Calculated properties

Crystal  Space group  Case  Method  Remark  Result
trigonal As2Se3  P-3m1, #164  -  rev-vdW-DF2  doubtful  directionally averaged hole effective mass (harmonic mean) 0.504 m0
hexagonal U3RuRh2Sn3  P-6, #174  (0001) in-plane biaxial strain of +1%  MACE-MPA-0 (machine-learned potential)  -  volume per atom 21.1 Å3/atom
tetragonal Co7Rh  I4/mmm, #139  -  r²SCAN  -  DOS within ~0.2 eV of E_F 0.909 states/eV per atom; spin polarisation near the Fermi level -69.97 %; largest local magnetic moment (spin contribution) 2.014 μ_B
InNbO4  P2/c  -  WC  -  calculated lowest direct band-gap energy E_dir 3.248 eV
Mn3CoPtNi7  Pmm2  -  PET-OMat-S (machine-learned potential)  -  bulk elastic modulus 154 GPa
Ti5In3  P63/mcm  -  SevenNet-0 (machine-learned potential)  -  elastic stiffness coefficient c44 21.18 GPa; Voigt-Reuss-Hill Poisson ratio ν_VRH 0.398; longitudinal wave velocity of the polycrystalline aggregate 4.518 km/s; polycrystalline shear wave velocity 1.857 km/s; elastic-constant Debye temperature T_D 233.2 K
orthorhombic CaZn2O3  Immm, #71  -  HSEsol  -  calculated E_g 2.98 eV
rhombohedral Cr2Hf2C3  R3m, #160  (10-10) in-plane biaxial strain of -1%  r²SCAN  doubtful: the average over energy may be far from the value at the Fermi level itself, and can even change the other way  DOS within ~0.2 eV of E_F 0.238 states/eV per atom